Simulation summary

MeOH adsorbed on amorphous SiO2 with 4.1 Si-CH3 per nm², adsorbed without dissociation, 0.69/nm² | r2SCAN+rVV10 (remark: one small patch, and a learned potential made the glass) | shortest hydrogen-to-acceptor distance, O-H···O, with the H from the adsorbate 2.10 Å | largest Δr(C–H) upon adsorption 0.011 Å | largest Δr(O–H) upon adsorption 0.004 Å | largest Δr(C–O) upon adsorption -0.003 Å